Calculated properties

YIrPO (P4/nmm, No. 129) / LDA / density of states within about 0.2 eV of the Fermi level: 0.237 states/eV per atom
Ba6Se3TeS2 (C2/m) / HSE06 / volume: 36.5 Å³/atom
Li<sub>2</sub>MgZnH<sub>6</sub> (R3, No. 146), P = 6 GPa / N12 / volume: 7.7 Å³/atom
SnGeSeTe (P4mm, No. 99) / r2SCAN / electron effective mass: 0.23 m_e